Computed values

Calculations on Sn₂NiAuSr (P4/nmm, No. 129) with PBE yield a net magnetization of 0.0 μ_B/atom.

Calculations on beta-Cu2P2O7 (C2/m) (on the lattice of Mn2P2O7) with r2SCAN yield a net magnetization of 0.2 μ_B/atom.